Within rev-vdW-DF2, the reaction cyclo[C(CH2CH3)CH2CH2CH2CH2]* → cyclo[C(CH2CH3)CH2CH2CH2CH]* + H* on Ni/Si-terminated NiSi(010) (axes b < a < c) (remark: this method missed its lab check) is found to have an activation barrier relative to the adsorbed reactant of 1.07 eV. the gas-phase dissociation CH2=C=O⁺ → CH2C⁺ + O (parent molecule: ketene) was studied in ωB97M-V//ωB97X-D3(BJ) (remark: not checked against measurements), where its dissociation energy D_0 equals 8.94 eV. gaseous WF5(OtBu)⁻ (doublet, anion of: (tert-butoxo)pentafluorotungsten) was studied in ωB97X-D3(BJ), where its ZPE correction equals 3.726 eV. Within HSE06 on r2SCAN+rVV10 geometries, substitutional Mg on the Al site at the 180° domain wall lying in the (21-30) plane of wurtzite AlN (wall: IDB*, kink spacing: 2½ cells, step: motion of these kinks, biaxial strain normal to polar axis: -2%, defect charge: -1, wall area per defect: 81 Å²) (remark: not checked against measurements; uncorrected for its images' field, which can attract the wall) is found to have an unsigned energy difference of the defect between the two domains of 0.000 eV. the decomposition of SiH<sub>4</sub>* to SiH<sub>3</sub>* + H* over silicon-terminated tetragonal MoSi<sub>2</sub>(112) with preadsorbed fluorine (14.5 atoms/nm²) (cell cross-section 1.24 nm^2) was studied in harmonic transition-state theory on optB88-vdW//rev-vdW-DF2 (remark: the same calculation in rev-vdW-DF2 missed its lab check on clean surfaces' barriers; the surface itself rearranges; the layer has a lower arrangement that the search missed; the barrier may be too high, as the path starts above the reactants' lowest state; the saddle has no imaginary mode on a rigid slab; the layer rearranges into a higher form than its reference, and a lower one may exist; may include a further rebuilding of the surface), where its log10 k<sub>fwd</sub> (s⁻¹) at 200 °C equals -3.7, its log10 k<sub>fwd</sub> (s⁻¹) at 300 °C equals -1.2 and its log10 k<sub>fwd</sub> (s⁻¹) at 400 °C equals 0.5. ZrCp(NMe2)3 adsorbed on bare MgO(100) (molecular adsorption, coverage 0.71 nm⁻²) was studied in r2SCAN+rVV10 (remark: a bond of the surface opens), where its E<sub>def</sub>(surface) equals 1.07 eV, its molecular deformation energy on adsorption equals 1.74 eV, its interaction term of the adsorption energy, with adsorbate and surface in their deformed geometries equals -4.03 eV and its ΔE<sub>c</sub>,nl on adsorption (nonlocal dispersion term) equals -0.90 eV. Within optB88-vdW//rev-vdW-DF2, surface-bound Si(CH<sub>3</sub>)<sub>2</sub>(OC(CF<sub>3</sub>)(CHC(CF<sub>3</sub>)(O))) on Ru(0001) (remark: the same calculation in rev-vdW-DF2 missed its lab check) is found to have a formation energy, gas references CH<sub>4</sub>, SiH<sub>4</sub>, H<sub>2</sub>O, HF and H<sub>2</sub> of 6.28 eV. Within ωB97M-V//ωB97X-D3(BJ), the reactant complex of the gas-phase abstraction Ru(PhEt)(chd) + OH → Ru(cyclo[C(CHCH3)CHCHCHCHCH])(chd) + H2O (doublet; PhEt: ethylbenzene, chd: 1,3-cyclohexadiene) (remark: not checked against measurements) is found to have an enthalpy minus the summed enthalpies of the isolated reactants, all at 298 K of -140.8 kJ/mol.